CdCuO2 (R3m), uniaxial strain ∥ [0001]: -0.5% by DFT-PBE -> total magnetic moment per atom 0.2 μ_B/atom
HfO4V (P4/mmm), under an applied pressure of 6 GPa by DFT-PBE -> total magnetic moment per atom 0.2 μ_B/atom
CaO6PbRu2 (I-42m) by DFT (LDA) -> total magnetic moment per atom 0.1 μ_B/atom
Cs2F9KNi3 (P63/mmc) by PBE+U -> total magnetic moment per atom 0.0 μ_B/atom
NbO4Ti (I-4m2) by DFT (LDA) (remark: doubtful: the smearing may have much effect on the result) -> total magnetic moment per atom 0.0 μ_B/atom
Mo4GaSe8 (F-43m), +0.8% biaxial strain in the (001) plane by DFT (LDA) (remark: doubtful: the smearing may have much effect on the result) -> total magnetic moment per atom 0.0 μ_B/atom
MgMn2Se3 (Cmcm), biaxially strained by +3% in the (001) plane by BLYP -> total magnetic moment per atom 0.0 μ_B/atom
W2NiAl5 (P4/mmm) by DFT (r2SCAN) -> total magnetic moment per atom 0.1 μ_B/atom
Mn2O3Rb2 (I213) by DFT (r2SCAN) -> total magnetic moment per atom 0.0 μ_B/atom
CuMnTe2 (P-3m1), using the MnFeTe2 cell parameters by DFT (r2SCAN) -> total magnetic moment per atom 1.0 μ_B/atom
O6Pb2RuTi (I4/m), uniaxial strain ∥ [001]: -1.6% by DFT-PBEsol -> total magnetic moment per atom 0.2 μ_B/atom
CoPb2S4Zn (P4/mmm) by DFT (r2SCAN) -> total magnetic moment per atom 0.3 μ_B/atom